First-principles data

When the O(i)–Sc(Si) center in 4H-SiC (P63mc) (in its lowest form at each charge) is calculated with DD-r2SCAN (remark: the spin is unsure; not checked against measurements), the algebraically smallest eigenvalue of P_ij, the elastic dipole tensor, in the +1 charge state with E_F at the valence-band edge (positive if the crystal expands) is 6.8 eV, the intermediate principal double-force moment of the defect (elastic dipole, positive = expansive), charge +1, Fermi level at the top of the valence band is 27.6 eV and the highest principal component of the elastic dipole tensor, P_max (charge state +1, Fermi level at the valence band maximum, positive for expansion of the host) is 44.1 eV.

When the reaction Cu(iPr-amd)* → Cu* + iPr-amd* on Al-terminated θ-CuAl2(001) precovered with 1.1 iPr-amd per nm² (1.83 nm² cell, iPr-amd: N,N'-diisopropylacetamidinate) is calculated with rev-vdW-DF2 (remark: the barrier may be too high, as the path starts above the reactants' lowest state; the saddle has no imaginary mode on a rigid slab; the surface itself rearranges; the layer rearranges into a higher form than its reference, and a lower one may exist), the breaking Cu-N bond distance at the TS is 2.69 Å, the net adsorbate charge at the transition state from Bader analysis is -1.71 e and the zero-point energy contribution to the forward activation barrier is -0.04 eV.

When Co (132) (Fm-3m) (unreconstructed, vicinal to (111)) is calculated with r2SCAN+rVV10 on rescaled PBEsol geometries (remark: not checked against measurements), the surface energy is 3.07 J/m2. Experimentally, Co (Fm-3m) has a mean surface energy of 1.95 J/m² (solid-vapour, near melting point).

We ran PBEsol on HSE06 geometries on the P(N)–B(Ga) center in α-GaN (charge +1, spin 1/2, about Cs symmetry, nucleus: Ga with 3 N at 1.92 to 1.93 Å and 1 P at 2.26 Å, 2.26 Å from the atom with the most spin) (remark: this charge is never the stable one; the isotropic part lacks core polarization) and found that its isotropic hf interaction constant a of ⁶⁹Ga is -26.8 MHz and its anisotropic part (A∥ − a_iso)/2 of the ⁶⁹Ga hyperfine interaction is 2.32 MHz.

When Pd(Zn) in wurtzite ZnO (P63mc) (charge +1, spin 3/2, about C3v symmetry, nucleus: Zn with 4 O at 1.96 to 2.01 Å, 3.29 Å from the atom with the most spin, mean of 3 alike) is calculated with HSE06 (remark: the isotropic part lacks core polarization), the isotropic part of the zinc-67 hyperfine coupling is -1.64 MHz and the ⁶⁷Zn anisotropic hyperfine constant b (A∥ = a + 2b) is -0.24 MHz.

When a Zn atom (neighbours O at 1.90, 1.92, 2.00 and 2.19 Å; nearest metal Ga at 3.06 Å; 2.63 Å from the defect) at interstitial H (charge +1; as a hydroxyl; nearest metals Zn at 2.4 Å, Ga at 2.5 Å, Zn at 2.6 Å, Ga at 2.6 Å and Zn at 2.8 Å) in amorphous ternary oxide containing gallium and zinc in a mole ratio of 1 to 5 is calculated with HSE06 ΔSCF on r2SCAN geometries (remark: not checked against measurements; a learned potential made the glass; without the cell's charged background, about 0.2 eV higher per unit of positive charge), the Zn 2p binding energy relative to the average for zinc in the defect-free film is 0.52 eV.

When Al(EtCp) adsorbed on Al-terminated NiAl(100) is calculated with RPBE//rev-vdW-DF2 (remark: the same calculation in rev-vdW-DF2 missed its lab check on binding energies; an adsorbate's ring lies on the surface, and has nearly left its metal), the harmonic-oscillator adsorption free energy at 10 Pa, 200 °C is 0.33 eV, the harmonic-oscillator adsorption free energy at 10 Pa, 300 °C is 0.65 eV and the harmonic-oscillator adsorption free energy at 10 Pa, 400 °C is 0.96 eV.

We ran PBEsol ΔSCF on r2SCAN+rVV10 geometries on a Cl atom (in Cl5Si2; bonded to Si; one of 5 alike) of the adsorbed product of the step O-H* + Si2Cl6 → O-Si(SiCl3)Cl2* + HCl (SiCl3 = trichlorosilyl) on hydroxylated rutile SnO2(110) with 4.7 terminal and 4.7 bridging OH per nm² (coverage 0.78 per nm²) (remark: not checked against measurements; the product may have lower forms) and found that its Cl 2p3/2 XPS chemical shift referenced to the Cl atom bonded to Si in the free Si2Cl6 molecule is -1.29 eV.

When the reaction MoCp(CO)2(NO)* → MoCp(CO)2* + NO* on Mo(110) precovered with 4.6 NH per nm² (1.75 nm² cell) is calculated with r2SCAN+rVV10//rev-vdW-DF2 (remark: the same calculation in rev-vdW-DF2 missed its lab check on clean surfaces' barriers; an adsorbed state may be short-lived; the saddle has no imaginary mode on a rigid slab; a lower path, on which other bonds change too, may exist), the barrier height from the adsorbed reactant to the transition state is 0.82 eV.

When an F atom (bonded to 2 Hf of the surface) of reacted MoF6 (split into F5MoO (with O from the slab, on Hf) and F (on Hf)) on OH-terminated m-HfO2(001) (7.6 bridging OH nm⁻²) (coverage 0.95 per nm²) is calculated with HSE06 ΔSCF on r2SCAN+rVV10 geometries (remark: not checked against measurements; other products may be lower), the F 1s XPS chemical shift referenced to the F atom bonded to Mo in the free MoF6 molecule is -2.65 eV.

We ran TASK on arsenic replacing a dangling-bond carbon atom back-bonded to three silicon atoms close to the interface of SiO2 with the polar surfaces of 4H-SiC (0.9 Å into the 4H-SiC from interface 2, the C face, (000-1), of 4H-SiC against SiO2) (remark: one site in one model; one charge is only metastable; the same calculation in HSE06 missed its lab check) and found that its (+1/0) charge transition level above the VBM of 4H-SiC is -0.07 eV.

When an As vacancy near the interface of Al2O3 on In0.5Ga0.5As(110) (5.0 Å into the In0.5Ga0.5As from interface 1, the upper (110) face of In0.5Ga0.5As against Al2O3, at a site bonded to 2 Ga + 2 In) is calculated with r2SCAN (remark: one site in one model; includes a wider rearrangement of the stack; the same calculation in HSE06 missed its lab check), the U_eff (q = 0) is -0.41 eV.